DFT results

DFT-r2SCAN gives CoY2Si2 (space group #12) a magnetic moment of 0.3 μB/atom.
DFT (LDA) predicts that the VO2 (110) surface (space group #87) (14.1 Å thick film) has a magnetic moment of 0.3 μB/atom.
DFT-HSE06 predicts that RuBa2NaO6 (space group #225) has a magnetic moment of 0.1 μB/atom.
TASK gives the VTa2O6 (11-20) surface (space group #162) (7.7 Å thick film) a magnetic moment of 0.3 μB/atom.
rVV10 predicts that Ti2VSn2S10 (space group C2/m) has a magnetic moment of 0.1 μB/atom.
DFT-HSE06 predicts that RhCoF6 (space group #148) has a magnetic moment of 0.5 μB/atom.
N12-SX gives CrCs2F6 (space group #225) a magnetic moment of 0.2 μB/atom.
DFT-PBEsol gives a slab model of the (10-10) surface of Ga2VZr6 (thickness t ≈ 13 Å (ordered-cell indices), Al substitution at the outermost Ga sites) (remark: doubtful) a magnetic moment of 0.0 μB/atom.
DFT-PBEsol predicts that FeTeO3F (space group P21/c) (remark: not the ground state) has a magnetic moment of 0.8 μB/atom.
DFT-PBEsol predicts that CoIr2Mn (space group #119) has a magnetic moment of 0.6 μB/atom.
DFT-PBEsol gives DyBa2SbO6 (space group #225) a magnetic moment of 0.5 μB/atom.
revTPSS gives Co4IrAl (space group #216) a magnetic moment of 1.2 μB/atom.
DFT-r2SCAN predicts that the TiCr2Ag2Se6 (10-11) surface (space group #162) (8.3 Å thick film) has a magnetic moment of 0.5 μB/atom.
DFT-PBEsol predicts that the Rh2TbGe2 (100) surface (space group #139) (6.1 Å thick film) has a magnetic moment of 1.2 μB/atom.
DFT-PBEsol predicts that the (100) surface of MnCo4Ni4 (space group I4/mmm) (7.4 Å film) has a magnetic moment of 1.4 μB/atom.
r²SCAN+D3(BJ) gives CuAsF5 (space group C2/c) (remark: not the ground state) a magnetic moment of 0.1 μB/atom.
r²SCAN+SOC predicts that the FeMnTa2 (110) surface (space group #225) (4.3 Å thick film) has a magnetic moment of 0.6 μB/atom.
HISS predicts that the σ-Ni2P2O7 (010) surface (4.9 Å thick film) (remark: not the ground state) has a magnetic moment of 0.4 μB/atom.
DFT-PBEsol gives the Ni4Pd3 (11-20) surface (space group #160) (3.9 Å thick film) a magnetic moment of 0.6 μB/atom.
WC predicts that the (001) surface of CeScSi (space group I4/mmm) (7.8 Å film) has a magnetic moment of 0.5 μB/atom.
HSEsol predicts that the (100) surface of Fe2Pt3 (space group Fdd2) (4.6 Å film) has a magnetic moment of 1.6 μB/atom.
DFT-PBEsol predicts that Co4IrRu (space group #38) has a magnetic moment of 1.0 μB/atom.
DFT-PBEsol predicts that the (001) surface of MnCoGe (space group Pnma) (10.5 Å film) has a magnetic moment of 1.2 μB/atom.
SCAN predicts that the GaMnMg2N4 (010) surface (space group #31) (11.4 Å thick film) has a magnetic moment of 0.2 μB/atom.
PBEsol+SOC predicts that PtNiFe6N2 (space group #225) has a magnetic moment of 1.6 μB/atom.
DFT-PBEsol predicts that Mg3Gd (space group Fm-3m) (remark: not the ground state) has a magnetic moment of 1.8 μB/atom.
r²SCAN+rVV10 predicts that Al6CoRu3Fe2 (space group #38) has a magnetic moment of 0.3 μB/atom.
DFT-PBEsol gives the (100) surface of DyRuAsO (space group P4/nmm) (4.0 Å film) a magnetic moment of 1.3 μB/atom.
DFT-HSE06 gives the FeCaPN (100) surface (space group #129) (3.6 Å thick film) a magnetic moment of 0.5 μB/atom.
DFT-HSE06 predicts that IrCs4S3O (space group #1) (remark: not the ground state) has a magnetic moment of 0.3 μB/atom.
PBEsol+SOC predicts that the (100) surface of NpAsS (space group P4/nmm) (5.7 Å film) (remark: doubtful: differences from other cells or methods may come from unequal k-meshes, smearings or other settings) has a magnetic moment of 1.0 μB/atom.
mBEEF gives Fe8Pt2NiPd (space group C2/m) a magnetic moment of 2.1 μB/atom.